compound & space group & case & functional & calculated widest band gap in the vicinity of the Fermi level [eV] & calculated ε(lowest unoccupied) − ε(highest occupied) [eV] \\
\hline
InGa4AlSb6 & P2 & neutral In-on-Ga antisite (site 2 of 2), 24-atom cell & GW (G0W0@HSE06) & 0.987 & 0.987 \\